Simulation summary

orthorhombic NbRbS₃ (Cmc2₁) by r2SCAN0 → calculated minimum vertical band gap 1.487 eV
TiSn3S3Se5 (P3m1), +1.6% uniaxial strain along [1-100] by r2SCAN+D3(BJ) → E_strained − E_unstrained 2.104 meV per atom, uniaxial normal stress (compression negative) 1.746 GPa
cubic Li₂O (lithium oxide) (Fm3̄m), +3% uniaxial strain parallel to [001] by BLYP → static dielectric constant κ 8.4; vs expt.: unstrained Li2O (Fm-3m): static permittivity = 8.8 (polycrystal, 298 K)
rhombohedral AlGa₂BP₄ (R3m) by r2SCAN+D3(BJ) (remark: doubtful: it includes the strain energy of another functional's geometry) → formation energy from the elements -0.37 eV atom⁻¹